r²SCAN run on orthorhombic Co6GaMn5 in Cmmm, #65 finished: Wulff shape elongation = 1.02, particle flatness (Wulff model) = 1.01, area-averaged γ of the equilibrium crystal shape (ECS) = 2.248 J/m^2, 5 nm particle formation energy = 0.052 eV/atom, equilibrium crystal shape (ECS) sphericity Ψ = 0.96
r²SCAN run on hexagonal C3SiV4 (10-10) surface in P6_3/mmc, #194 finished: work function Φ = 4.19 eV
r²SCAN run on Nb2W3Mo2 in R-3m, (11-20) surface finished: specific surface energy = 3.09 J/m^2
r²SCAN run on double perovskite YNMO finished: modulus of rigidity = 93 GPa, modulus of elasticity = 240 GPa
r2SCAN+rVV10 run on orthorhombic Ce3Ge4Li4 in Immm, #71 finished: ΔEf = -0.70 eV/atom
G0W0 from r2SCAN, with the vacuum from r2SCAN run on InGa2AlO6 in Pna21, (120) surface, atoms: as cut finished: quasiparticle ionisation energy (IE) from G_0W_0 = 8.47 eV, electron affinity χ at the G_0W_0 level = 3.49 eV
GGA-PBEsol run on α-dicobalt silicide finished: ρ_calc = 7.88 g/cm³, energy relative to competing phases = -21 meV atom⁻¹, total DOS at the Fermi energy = 0.84 per eV per atom [experimental value: density 7.46 g/cm³ (X-ray)]
r²SCAN run on Bi3O2F5 in Pnma finished: magnetization M = 0.00 Bohr magnetons per atom
r2SCAN+rVV10 run on orthorhombic GaSbSr4 (210) surface in Pnma, #62 finished: work function Φ = 2.98 eV
r2SCAN+rVV10 run on orthorhombic Ge3PbSe4 in Pmn2_1, #31 finished: calculated electronic band gap = 1.15 eV
G0W0 from r2SCAN run on rhombohedral Cs4F12Ga2KLi in R-3m, #166 finished: calculated direct–fundamental quasiparticle gap difference (G₀W₀, electron–hole interaction neglected) = 0.00 eV
r²SCAN run on L10 AuFe finished: average volume per atom = 15.1 Å³ per atom
QSGW with the vertex run on kesterite-type Ag2GeS4Zn finished: QP energy gap at the vertex-corrected QSGW level = 2.51 eV, minimum direct band gap from QSGW with vertex corrections = 2.51 eV [experimental value: Ag2GeS4Zn (phase not stated): band gap 2.5 eV (powder); Ag2GeS4Zn (tetragonal, I-42m): band gap 2.5 eV]
HSE06+D3 run on pyrochlore Bi2Sn2O7 in Fd-3m finished: calculated smallest valence-to-conduction band separation at the same k-point = 4.26 eV, calculated band gap with SOC = 3.40 eV, ρ_calc = 8.74 g/cm³, energy relative to competing phases = 21 meV atom⁻¹ [experimental value: Bi2Sn2O7 (phase not stated): optical gap 2.79 eV (powder, direct-transition Tauc plot, UV-vis diffuse reflectance)]
r²SCAN run on monoclinic O3SbSr in P2_1/c, #14 finished: ρ_calc = 5.97 g/cm³, energy relative to competing phases = 128 meV atom⁻¹, cohesive energy = 4.77 eV/atom
r²SCAN run on trigonal OTi3 in P-31c, #163 finished: modulus of rigidity = 52 GPa, modulus of elasticity = 142 GPa